Computed values

formula & case & functional & remark & ¹¹⁵In NMR quadrupolar coupling parameter C_Q [MHz] \\
\hline
amorphous phase of InGaZnO4 (3 K/ps quench) & In atom (bonded to 6 O; to 5 O without the defect; 2.69 Å from the defect) at interstitial H (charge +1; as a hydroxyl; nearest metals Ga at 2.5 Å, Ga at 2.6 Å, In at 2.6 Å, In at 2.7 Å and In at 2.7 Å) & LAK on r2SCAN geometries & such values missed their lab check, which had only other elements; a learned potential made the glass; the sign means little, as η is near 1 & -285 \\